Q: What does DFT-r2SCAN give for SrCaTi4O10 (space group P1, #1) (-3% biaxial strain parallel to (100), zero out-of-plane strain) (remark: doubtful)?
A: The directionally averaged hole effective mass (harmonic mean) is 1.265 m_e.

Q: What does DFT-r2SCAN give for NaAgI6 (space group P-1, #2) (remark: doubtful)?
A: The directionally averaged hole effective mass (harmonic mean) is 0.957 m_e.

Task: estimate the AM05 result for SrMg2As2O8 (space group P-3, #147) (remark: doubtful).
Answer: directionally averaged hole effective mass (harmonic mean) 7.833 m_e

Q: What does DFT-r2SCAN give for Pb5SnS3Te3 (space group P3m1) (+1.2% uniaxial strain along [0001])?
A: The directionally averaged hole effective mass (harmonic mean) is 0.187 m_e, the ΔE vs. the undeformed cell is 0.566 meV atom⁻¹ and the σ_uniaxial (tensile > 0) is 0.523 GPa.

Q: What does r2SCAN+rVV10 give for PdS6Br2 (space group P-1, #2) (uniaxial strain ∥ [001]: +1%)?
A: The directionally averaged hole effective mass (harmonic mean) is 1.300 m_e, the ΔE vs. the undeformed cell is 0.102 meV atom⁻¹ and the σ_uniaxial (tensile > 0) is 0.172 GPa.

Task: estimate the DFT-r2SCAN result for Sr4Mg4SnGe3 (space group Pm, #6) (remark: doubtful: the gap is so narrow that the bands may be inverted).
Answer: directionally averaged hole effective mass (harmonic mean) 0.202 m_e

Q: What does OFR2 give for ZnHfF6 (space group P-31c, #163) (remark: doubtful)?
A: The directionally averaged hole effective mass (harmonic mean) is 2.784 m_e.

Q: What does DFT-PBEsol give for RTP (RbTiPO5) (under 2.5 GPa) (remark: doubtful)?
A: The directionally averaged hole effective mass (harmonic mean) is 1.923 m_e.

Task: estimate the DFT (LDA) result for C4O2S4 (space group P21/c) (at 1.5 GPa).
Answer: directionally averaged hole effective mass (harmonic mean) 2.882 m_e

Q: What does DFT (LDA) give for C5H4I2OS2 (space group C2/c, #15)?
A: The directionally averaged hole effective mass (harmonic mean) is 0.899 m_e.

Task: estimate the optB88-vdW result for ordered In0.2Sc0.8N (space group I4/m, #87) (+1.5% biaxial strain parallel to (001), zero out-of-plane strain).
Answer: directionally averaged hole effective mass (harmonic mean) 0.446 m_e

Q: What does r2SCAN+rVV10 give for C18H12N4 (space group P-1, #2) (+1.5% (001) biaxial strain) (remark: doubtful)?
A: The directionally averaged hole effective mass (harmonic mean) is 1.035 m_e.